Computed values

Q: What does B3LYP-D4/C-PCM with no outer waters give for the [Ta(C3H4O3)(OH)4]⁻ anion in water (distorted octahedral, singlet, ligand bound by 1 alcohol O and 1 carboxyl O; ligand, in any protonation state: L-lactate)?
A: The Ta–O_alcohol distance to the ligand is 1.965 Å, the distance from the Ta center to the coordinated carboxyl oxygen is 2.165 Å, the shortest Ta–O(hydroxo) bond distance is 1.968 Å and the greatest tantalum–oxygen distance to coordinated OH⁻ is 1.995 Å.